DFT results

KRbO2 (C2/m, no. 12), superlattice with a 2 + 2 repeat / DFT-r2SCAN / mass density 3.177 g/cm^3 / mean nearest-neighbour distance 2.128 Å / length of lattice vector a 7.146 Å / lattice parameter b 6.906 Å / unit-cell edge length c 13.26 Å / angle between the a and c axes of the conventional cell 90.05 degrees
Ga4P2AsSb (I-4, no. 82) / DFT-HSE06 / mass density 4.887 g/cm^3 / mean nearest-neighbour distance 2.416 Å / length of lattice vector a 5.681 Å / unit-cell edge length c 11.32 Å / average distance d_avg from Ga to the 4 nearest atoms 2.460 Å
Ag3Pt (Pm-3m) / DFT-r2SCAN / mass density 12.92 g/cm^3 / mean nearest-neighbour distance 2.867 Å / length of lattice vector a 4.055 Å / average distance d_avg from Ag to the 12 nearest atoms 2.867 Å
RhNiAu2O4 (R-3m, no. 166), superlattice with a 1 + 1 repeat / DFT-r2SCAN / mass density 10.62 g/cm^3 / mean nearest-neighbour distance 2.016 Å / length of lattice vector a 3.030 Å / unit-cell edge length c 36.56 Å / average distance d_avg from Rh to the 6 nearest atoms 2.034 Å / average distance d_avg from Ni to the 6 nearest atoms 1.995 Å